{"formula": "Cu2In2Se3S", "sg": "C2", "case": "F on S's site", "xc": "r²SCAN with HSE06 band edges", "transition level above valence band (+1/0) [eV]": 0.87, "transition level below conduction band (+1/0) [eV]": 0.01}
{"formula": "antifluorite sodium sulfide", "case": "hydrogen at an interstitial site (H_{i})", "xc": "r²SCAN with HSE06 band edges", "transition level above valence band (+1/0) [eV]": 2.02, "transition level below conduction band (+1/0) [eV]": 1.51}
{"formula": "Ba2PtZrO6", "sg": "Fm-3m, No. 225", "case": "niobium substitutional on zirconium (Nb_{Zr})", "xc": "r²SCAN with HSE06 band edges", "remark": "further charges may be stable", "transition level above valence band (+1/0) [eV]": 2.40, "transition level below conduction band (+1/0) [eV]": 0.91}
{"formula": "K2Zn(H2P2O7)2·2H2O", "sg": "P-1, No. 2", "case": "nitrogen substitutional on oxygen (N_{O}), Wyckoff 2i, at 0.24 0.49 0.83 in direct coordinates", "xc": "HSE06", "transition level above valence band (0/-1) [eV]": 2.59, "transition level below conduction band (0/-1) [eV]": 4.55}